DFT results

| crystal | space group | system | method | remark | result |
|---|---|---|---|---|---|
| Ge2 Si4 W3 | C2/m | - | GGA-PBEsol | - | DOS within ~0.2 eV of E_F 0.159 states/eV per atom |
| tungsten molybdenum silicide (W₂MoSi₆) | Immm | - | DFT-LDA | doubtful | DOS within ~0.2 eV of E_F 0.090 states/eV per atom |
| FePd | R-3m | (10-10) surface, 4.6 Å film | GGA-PBEsol | - | DOS within ~0.2 eV of E_F 0.774 states/eV per atom; spin polarization near E_F -57.73 %; largest on-site spin moment 2.934 Bohr magnetons |
| MnFe intermetallic | Pm3̄m | (110) face, film thickness 5.9 Å | GGA-PBEsol | - | DOS within ~0.2 eV of E_F 1.525 states/eV per atom; spin polarization near E_F 25.23 % |